Calculated properties

Compound; Case; Method; Remark; Result
amorphous SiBCN with 8% H (modelled as Si28B24N54C8H10); reaction Si-N + H2O → Si-OH + H-N of one molecule with one Si-N bond, at one 1.86 Å bond picked for a low transition state, with the attacked Si bonded to 3 N and 1 C, and the leaving N to 3 Si at angles of 107° and 119° to the bond, in the product; r²SCAN+rVV10; the glass is a bond-switching model; "interatomic distance from the attacked Si center to the leaving-group N 2.55 angstrom; Si–O distance (attacked atom to the molecule's O) 1.66 angstrom; separation between the incoming molecule's O and the transferred H 2.62 angstrom; d(N_leaving–H_transferred) 1.02 angstrom"
hydrogenated amorphous SiCN with 21 atomic percent hydrogen (simulated as Si46N32C26H28); reaction Si-N + HF → Si-F + H-N of one molecule with one Si-N bond, at one 1.77 Å bond picked for a low transition state, with the attacked Si bonded to 1 H and 3 N, and the leaving N to 3 Si at angles of 113° and 116° to the bond, with the molecule beside it, before it reacts; r²SCAN+rVV10; the glass is a bond-switching model; "interatomic distance from the attacked Si center to the leaving-group N 1.80 angstrom; Si–F distance (attacked atom to the molecule's F) 3.17 angstrom; separation between the incoming molecule's F and the transferred H 1.06 angstrom; d(N_leaving–H_transferred) 1.37 angstrom"
vitreous Si3N4; reaction Si-N + H2S → Si-SH + H-N of one molecule with one Si-N bond, single representative site, initially r(Si–N) = 1.81 Å, 4 N on the attacked Si, 3 Si on the leaving N, angles to the bond 114°/125°, final state (FS); r²SCAN+rVV10; "a learned potential made the glass; other bonds change too"; "interatomic distance from the attacked Si center to the leaving-group N 2.87 angstrom; Si–S distance (attacked atom to the molecule's S) 2.34 angstrom; separation between the incoming molecule's S and the transferred H 3.58 angstrom; d(N_leaving–H_transferred) 1.03 angstrom"
amorphous SiOCN with 11% H (modelled as Si40O40N18C10H14); reaction Si-N + H2 → Si-H + H-N of one molecule with one Si-N bond, at one 1.75 Å bond picked for a low product, with the attacked Si bonded to 2 O and 2 N, and the leaving N to 3 Si at angles of 125° and 126° to the bond, in the product; r²SCAN+rVV10; the glass is a bond-switching model; "interatomic distance from the attacked Si center to the leaving-group N 3.39 angstrom; distance between the attacked Si and the attacking H of the molecule 1.47 angstrom; distance between the attacking H of the molecule and the transferred H 3.30 angstrom; d(N_leaving–H_transferred) 1.01 angstrom"
Si-rich a-SiN:H with 13 at.% H (Si52N56H16 model); reaction Si-N + H2 → Si-H + H-N of one molecule with one Si-N bond, at one 1.79 Å bond picked as typical, with the attacked Si bonded to 1 H, 2 N and 1 Si, and the leaving N to 3 Si at angles of 108° and 115° to the bond, with the molecule beside it, before it reacts; r²SCAN+rVV10; the glass is a bond-switching model; "interatomic distance from the attacked Si center to the leaving-group N 1.79 angstrom; distance between the attacked Si and the attacking H of the molecule 3.56 angstrom; distance between the attacking H of the molecule and the transferred H 0.74 angstrom; d(N_leaving–H_transferred) 4.30 angstrom"
amorphous Si4O5N2; reaction Si-N + HF → Si-F + H-N of one molecule with one Si-N bond, at one 1.84 Å bond picked for a low product, with the attacked Si bonded to 3 O and 1 N, and the leaving N to 3 Si at angles of 110° and 142° to the bond, at the transition state; r²SCAN+rVV10; a learned potential made the glass; "interatomic distance from the attacked Si center to the leaving-group N 2.04 angstrom; Si–F distance (attacked atom to the molecule's F) 2.21 angstrom; separation between the incoming molecule's F and the transferred H 1.03 angstrom; d(N_leaving–H_transferred) 1.46 angstrom"
amorphous silicon nitride with 20 at.% incorporated H (SiN:H, simulated as Si44N62H26); reaction Si-N + H2 → Si-H + H-N of one molecule with one Si-N bond, one typical site with d(Si–N) = 1.8 Å, CN(attacked Si) = 4 N, CN(leaving N) = 3 Si, ∠Si–N–Si = 113° and 140° to this bond, evaluated in the reactant complex; r²SCAN+rVV10; the glass is a bond-switching model; "interatomic distance from the attacked Si center to the leaving-group N 1.80 angstrom; distance between the attacked Si and the attacking H of the molecule 3.77 angstrom; distance between the attacking H of the molecule and the transferred H 0.75 angstrom; d(N_leaving–H_transferred) 5.14 angstrom"
hydrogenated amorphous silicon carbonitride (SiCN:H) with 39% H (modelled as Si36N22C28H54); reaction Si-N + CH3OH → Si-OCH3 + H-N of one molecule with one Si-N bond, at one 1.79 Å bond picked for a low product, with the attacked Si bonded to 4 N, and the leaving N to 3 Si at angles of 112° and 127° to the bond, in the product; r²SCAN+rVV10; the glass is a bond-switching model; "interatomic distance from the attacked Si center to the leaving-group N 3.26 angstrom; Si–O distance (attacked atom to the molecule's O) 1.65 angstrom; separation between the incoming molecule's O and the transferred H 3.94 angstrom; d(N_leaving–H_transferred) 1.01 angstrom"
vitreous Hf2Si2O5N2; reaction Si-N + HF → Si-F + H-N of one molecule with one Si-N bond, at one 1.71 Å bond picked for a low transition state, with the attacked Si bonded to 1 O and 3 N, and the leaving N to 1 Si and 2 Hf at angles of 122° and 130° to the bond, in the product; r²SCAN+rVV10; "a learned potential made the glass; the molecule splits at another bond first; the attacked bond doesn't fully break"; "interatomic distance from the attacked Si center to the leaving-group N 1.83 angstrom; Si–F distance (attacked atom to the molecule's F) 1.66 angstrom; separation between the incoming molecule's F and the transferred H 3.32 angstrom; d(N_leaving–H_transferred) 1.03 angstrom"
vitreous Si2N2O; reaction Si-N + NH3 → Si-NH2 + H-N of one molecule with one Si-N bond, at one 1.87 Å bond picked for a low product, with the attacked Si bonded to 1 O and 3 N, and the leaving N to 3 Si at angles of 89° and 153° to the bond, with the molecule beside it, before it reacts; r²SCAN+rVV10; a learned potential made the glass; "interatomic distance from the attacked Si center to the leaving-group N 1.94 angstrom; Si–N distance (attacked atom to the molecule's N) 1.94 angstrom; separation between the incoming molecule's N and the transferred H 1.02 angstrom; d(N_leaving–H_transferred) 2.89 angstrom"